ZrO$_2$ in the tetragonal P42/nmc structure with La replacing 6.25% of the cations, charge-balanced by vacancies on 1.56% of the O sites, in-plane lattice fixed to the polar phase's (111) plane at -1% biaxial strain, most stable orientation of this phase, one Zr$_{30}$La$_2$O$_{63}$ special quasirandom structure by DFT-LDA (remark: not checked against measurements) -> pseudocubic lattice parameter, shortest axis 5.063 angstrom, intermediate edge length of the pseudocubic cell 5.065 angstrom, longest pseudocubic lattice constant 5.143 angstrom
Cu(C$_3$H$_2$O$_4$)(OH)²⁻ (aq), T-shaped, singlet, ligand bound by 2 carboxyl O; ligand, in any protonation state: malonate by ωB97M-V/SMD//B3LYP-D4 with no outer waters -> lowest copper–carboxyl oxygen Wiberg bond order 0.04, WBI_max for Cu–O(carboxyl) 0.21, WBO(Cu–OH) 0.29
β-Si$_3$N$_4$(0001), surface coverage 6.0 NH$_2$ nm⁻² and 6.0 NH nm⁻², reaction N-Si(SiCl3)Cl2* + H → N-Si(SiCl3)Cl* + HCl (ligand's removal by a hydrogen atom; following N-H* + Si2Cl6 → N-Si(SiCl3)Cl2* + HCl; the grafted Si is bonded to one NH of the surface; SiCl3 = trichlorosilyl), slab model with a 1.50 nm² lateral cell by ωB97M-V//r²SCAN+rVV10 (remark: not checked against measurements) -> barrier height referenced to the adsorbed state 0.76 eV, ΔE$_{TS}$ with reactants at infinite separation as reference 0.81 eV, barrier for the back reaction of the adsorbed products 0.74 eV, ΔE‡_overall, largest rise from any state to a subsequent one, desorption step included 0.81 eV
(B, Y)-codoped w-AlN with B on 12.5% and Y on 12.5% of cation sites, unstressed single-domain crystal, disorder represented by a single Al$_{36}$B$_6$Y$_6$N$_{48}$ quasirandom cell by hybrid DFT (HSE06) (remark: not checked against measurements) -> elastic modulus C11 296 GPa, elastic modulus C12 128 GPa, elastic modulus C13 121 GPa, elastic modulus C33 275 GPa, elastic modulus C44 90 GPa
fluorosilicate glass (SiOF) with 7% F (modelled as Si36F8O68), one H2 molecule, at one cell's lowest site, centred 3.13 Å from the nearest atom of the undisturbed glass, closest contact H to O 2.97 Å, at rest by r²SCAN+rVV10 (remark: the glass is a bond-switching model) -> net charge of the molecule from Bader analysis 0.01 e, molecular bond length d 0.746 angstrom, largest single-atom displacement of the glass network 0.03 angstrom, host strain energy 0.00 eV
LaRh [Cmcm, #63], DFT-r2SCAN optimised structure, a$_0$ < c$_0$ < b$_0$ by hybrid DFT (HSE06) -> (ρ₀λ)_a, constant mean free path 30.6 ×10⁻¹⁶ Ω m², ρ₀λ product along b (constant mean free path approximation) 40.1 ×10⁻¹⁶ Ω m², resistivity–mean free path product for transport along c, constant-λ approximation 22.4 ×10⁻¹⁶ Ω m², resistivity times electron mean free path (same λ for all states, from the directional mean of the conductivity) 29.3 ×10⁻¹⁶ Ω m²
Ru adatom defect in free-standing monolayer MoSe$_2$ (2H phase) by r²SCAN+rVV10 with spin–orbit coupling (remark: the same atoms are lower as another defect; such values missed their lab check) -> (+/0) donor level above the valence band 0.30 eV, (+/0) donor level below the conduction band 1.17 eV, Fermi-level position of the +1/0 charge-state transition, with the vacuum level as zero -5.18 eV, (0/−) acceptor level above the valence band 1.36 eV, (0/−) acceptor level below the conduction band 0.11 eV, Fermi-level position of the 0/-1 charge-state transition, with the vacuum level as zero -4.12 eV
first transition state in the aqueous cleavage of the Si-O bond of Si(OSiH3)2(CH3)-OSiH3 (a cluster model of a low-k organosilicate) by water (helped by H3PO4), 3 further explicit waters, etchant at 1 mol/L, associative path; at this point: Si-O forms and 2 H transfers by ωB97M-V/SMD//B3LYP-D4 -> bond order (Wiberg) of the Si–O linkage to the departing fragment 0.42, IAO charge on the central Si atom 1.76 e, charge of the departing O atom in the intrinsic atomic orbital basis -0.90 e, Wiberg bond order of the Si–O bond being formed 0.41
a-In–Ga–Zn–O with cation ratio In:Ga:Zn = 3:1:1, O atom (bonded to 2 Ga and 1 Zn at 1.85 to 1.95 Å), quenched structure 4, no defects by DFT (r2SCAN) (remark: such values missed their lab check; a learned potential made the glass) -> ¹⁷O quadrupolar coupling constant C_Q 4.18 MHz, electric-field-gradient (EFG) asymmetry η 0.41
amorphous In-Zn-O with In:Zn = 1:5, O atom (bonded to 4 Zn; 3.59 Å from the defect) at an O vacancy holding two H (charge +2; as one H on metal and a hydroxyl; the missing O was bonded to 1 In and 3 Zn; nearest metals Zn at 1.9 Å, Zn at 2.2 Å, In at 2.3 Å, Zn at 2.8 Å and Zn at 3.1 Å) by DFT (r2SCAN) (remark: such values missed their lab check; a learned potential made the glass) -> ¹⁷O quadrupolar coupling constant C_Q -2.36 MHz, electric-field-gradient (EFG) asymmetry η 0.81
the Σ9 (111)/(-1-15)[1-10] asymmetric tilt grain boundary in fcc Rh by LAK + Landauer transport (remark: the same calculation in r2SCAN missed its lab check) -> resistance-area product 0.334 fΩ m², R̄ (incident from (111) grain) 41.7 %, R̄ (incident from ($\bar{1}$$\bar{1}$5) grain) 45.4 %, Landauer G/A 1.305 ×10¹⁵ S/m²
AuCd-type MoIr, r2SCAN-relaxed structure, b < a < c by LAK + Boltzmann transport with a constant mean free path (remark: not checked against measurements) -> three-axis average of the transverse orbital MR at a field-mean free path product of 100 T nm 0.91 %, three-axis average of the transverse orbital MR at a field-mean free path product of 1000 T nm 20 %, longitudinal Lorentz-force magnetoresistance Δρ/ρ$_0$ (three-axis mean, B × mean free path = 100 T nm) 0.23 %, longitudinal Lorentz-force magnetoresistance Δρ/ρ$_0$ (three-axis mean, B × mean free path = 1000 T nm) 4.9 %
SnO2 (P42/mnm) with Sb on 3.12% of the Sn sites (8.6×10²⁰ cm⁻³), periodic array of neutral dopants, at the undoped r2SCAN lattice, no spin-orbit coupling by HSE06 on r²SCAN geometries (remark: not checked against measurements) -> E$_F$ relative to the CB edge 1.143 eV
Ta [Im-3m], Ti on Ta's site by DFT (r2SCAN) (remark: the same calculation in PBEsol missed its lab check) -> isotropic elastic dipole (positive for lattice expansion) -1.3 eV
a-In–Ga–Zn–O with cation ratio In:Ga:Zn = 5:1:3, In atom (bonded to 5 O and 1 H; to 6 O without the defect; 1.97 Å from the defect) at interstitial H (charge -1; as H on metal; nearest metals Zn at 1.7 Å, In at 2.0 Å, In at 3.0 Å, Zn at 3.1 Å and In at 3.5 Å) by DFT (r2SCAN) (remark: such values missed their lab check, which had only other elements; a learned potential made the glass; usually not the lowest form at this charge) -> indium-115 quadrupolar coupling C_Q -225 MHz, electric-field-gradient (EFG) asymmetry η 0.28
free pair of neutral titanium and niobium atoms, lowest state found, classical two-body scattering using the repulsive portion of V(R), COM collision energy by scalar-relativistic ωB97M-V (remark: not checked against measurements) -> diffusion cross-section Q⁽¹⁾ at E = 100 eV 3.73 Å², diffusion cross-section Q⁽¹⁾ at E = 300 eV 2.39 Å², diffusion cross-section Q⁽¹⁾ at E = 1000 eV 1.32 Å², diffusion cross-section Q⁽¹⁾ at E = 3000 eV 0.656 Å²
amorphous In-Ga-Zn oxide (In:Ga:Zn = 4:2:3), O atom (bonded to 3 In and 1 Zn; 2.97 Å from the defect) at interstitial H (charge +1; as a hydroxyl; nearest metals Zn at 2.3 Å, Zn at 2.4 Å, Zn at 2.8 Å, In at 2.9 Å and Zn at 2.9 Å) by HSE06 on r²SCAN geometries (remark: such values missed their lab check; a learned potential made the glass) -> ¹⁷O quadrupolar coupling constant C_Q 3.10 MHz
intermediate of the gas-phase reaction SiCl(CH3)3 + Si(NH2)4 → Si(CH3)3(NHSi(NH2)3) + HCl, singlet, whose only reacting bonds are the old H-N and the new Si-N; second reactant: a molecular model of an amino group; surface modeled: silicon nitride by PBE0-D3(BJ)//ωB97X-D3(BJ) (remark: not checked against measurements) -> ΔH(298 K) relative to separated reactants 0.8 kJ/mol
N migration toward the interior of θ-CuAl$_2$ at its Al-terminated (001) surface, 5.5 N/nm² (4/cell), weakest-bound adatom, surface → subsurface (≤ 2.15 Å deep), most stable site of each, rest on the surface by RPBE + harmonic transition-state theory on rescaled rev-vdW-DF2 geometries and vibrations (remark: not checked against measurements; the saddle leads to a state with a displaced host atom) -> decadic logarithm of the 200 °C rate coefficient in s⁻¹ -4.6, decadic logarithm of the 300 °C rate coefficient in s⁻¹ -1.5, decadic logarithm of the 400 °C rate coefficient in s⁻¹ 0.6
aqueous conversion of [WO$_2$(OH)$_2$(H$_2$O)$_2$] and C$_6$H$_8$O$_7$ into [WO(C$_6$H$_6$O$_7$)(OH)$_2$] with elimination of 3 H$_2$O, ligand, in any protonation state: citrate by ωB97M-V/SMD//B3LYP-D4 with no outer waters (remark: not checked against measurements, and ωB97M-V/SMD's mean absolute error on binding constants is 8.1 log units) -> log K at 25 °C 7.7, standard-state reaction Gibbs free energy (25 °C) -44.1 kJ/mol
amorphous Al$_2$O$_3$ surface bearing 7.2 OH groups per nm², reaction O-H* + HfCp(OMe)3 → O-Hf(C5H5)(OMe)2* + MeOH (HfCp(OMe)3 = (cyclopentadienyl)trimethoxohafnium), cell footprint 1.11 nm², gas pressure set to 10 Pa by transition-state theory on ωB97M-V//r²SCAN+rVV10 (remark: r2SCAN+rVV10 missed its lab check on sticking probabilities; a lower path may exist; one patch of a glass that a learned potential made; the slab has a lower form) -> Arrhenius activation energy E$_a$ with the adsorbed state as initial state, T = 250 °C 0.23 eV, log10 of the rate constant from the adsorbed state in s⁻¹ at 250 °C 9.5, log10 of the back-reaction rate constant in s⁻¹ at 250 °C 11.2, log10 of the reactive sticking probability at 250 °C 0.0
gaseous 1-C4F8, name: octafluoro-1-butene by binary-encounter-Bethe (BEB) theory on Hartree-Fock orbitals with an ωB97M-V threshold (remark: not checked against measurements) -> electron-impact ionisation rate coefficient for Maxwellian electrons at kT = 2 eV 5.6e-17 m³/s, electron-impact ionisation rate coefficient for Maxwellian electrons at kT = 3 eV 5.5e-16 m³/s, electron-impact ionisation rate coefficient for Maxwellian electrons at kT = 5 eV 5.2e-15 m³/s, electron-impact ionisation rate coefficient for Maxwellian electrons at kT = 10 eV 4.3e-14 m³/s
clean W(110), ordered monolayer of the amine C12H27N (R-NH2 → RNH2*, R = dodecyl), surface density 4.72 molecules per nm², 1 in each cell by optB88-vdW on rev-vdW-DF2 geometries (remark: this kind of calculation missed its lab check; such changes were mostly too negative; noisy by about 0.05 eV) -> work function shift ΔΦ on coating -2.96 eV
molybdenum phosphide [P$\bar{6}$m2, #187], free-standing (0001) slab, 1.11 nm thick,, conduction along [1$\bar{1}$00] at 300 K, ordered array of 5.5 hydrogen adatoms per nm² on the upper face of 7 atomic layers ending in molybdenum on both sides by RPBE on rescaled r²SCAN geometries (remark: not checked against measurements) -> ballistic electrical conductance per unit transverse length 8.74 G₀/nm, ballistic conductance per unit cross-sectional area 0.604 ×10¹⁵ S/m², area-normalized ballistic conductance relative to bulk 1.01, conductivity relative to bulk at the same constant relaxation time 0.484, ballistic conductance relative to the clean film along the same crystal direction 0.926
a-In–Ga–Zn–O with cation ratio In:Ga:Zn = 2:1:2, Zn atom (bonded to 4 O; 3.90 Å from the defect) at an O vacancy (charge 0; the missing O was bonded to 3 In and 1 Ga; nearest metals Ga at 1.6 Å, In at 1.9 Å, In at 2.4 Å, In at 2.4 Å and Ga at 3.5 Å) by LAK on r²SCAN geometries (remark: such values missed their lab check; a learned potential made the glass) -> ⁶⁷Zn NQCC (C_Q) -27.9 MHz
N solutes at the symmetric Σ7 (21$\bar{3}$0)[0001] tilt boundary in hcp Ru, segregant areal density 1.64 nm^-2 by DFT (r2SCAN) (remark: this method missed its lab check) -> minimum segregation energy over all sites, relative to the most stable bulk Ru site (negative if bound) -1.74 eV
gas-phase fragmentation of the rearranged BFI$_2$⁺ cation to I⁺ and neutral BFI by ωB97M-V//ωB97X-D3(BJ) (remark: not checked against measurements) -> dissociation energy (T = 0 K) 4.12 eV
InGaZnO$_4$ (amorphous, low density, 4.75 g/cm³), Zn atom (bonded to 4 O; 3.06 Å from the defect) at an O vacancy holding one H (charge -1; as H on metal; the missing O was bonded to 1 In, 1 Ga and 1 Zn; nearest metals In at 2.0 Å, Zn at 2.0 Å, Ga at 2.0 Å, Ga at 3.0 Å and Zn at 3.7 Å) by HSE06 on r²SCAN geometries (remark: such values missed their lab check; a learned potential made the glass; it may ionize in a larger cell; metals trap two of the electrons, and in HSE06 such forms are almost never as stable as charge +1) -> ⁶⁷Zn NQCC (C_Q) 29.1 MHz
free pair of neutral argon and silver atoms, lowest unrestricted SCF solution located by scalar-relativistic r²SCAN -> N↑ − N↓ at 0.25 Å separation 1, N↑ − N↓ at 0.3 Å separation 1, N↑ − N↓ at 0.35 Å separation 3, N↑ − N↓ at 0.4 Å separation 1, N↑ − N↓ at 0.45 Å separation 1, N↑ − N↓ at 0.5 Å separation 1
clean Mo(110), surface Mo atom (bonded to H and 10 Mo, and to Si of the adsorbate; 0.1 Å above the adsorbate-free surface's top heavy atom; one of 3 alike) beside the adsorbed product of the step SiH3* → SiH2* + H* (earlier: SiH4 dissociates at its bond to H), θ = 0.89 nm⁻² by RPBE ΔSCF on r²SCAN+rVV10 geometries (remark: its lab check passed, but had no case like this; the product may have lower forms) -> Fermi-referenced Mo 3d5/2 XPS binding energy calibrated to a single measured peak 227.70 eV, Mo 3d5/2 chemical shift referenced to the substrate's own Mo 3d5/2 line -0.19 eV
gas-phase reaction Zr(NHtBu)(OMe)3 → Zr(NH2)(OMe)3 + Me2C=CH2 by CCSD(T)//PBE0-D3(BJ) (remark: not checked against measurements) -> Δ‡H at 298 K (one step) 289.6 kJ/mol
wurtzite AlN with Sc on 37.5% of the cation sites, stress-free, one quasi-random Al30Sc18N48 cell, uniform polarization reversal through the layered hexagonal structure by DFT (r2SCAN) (remark: not checked against measurements; probably an upper bound) -> polarization switching barrier 72.6 meV per formula unit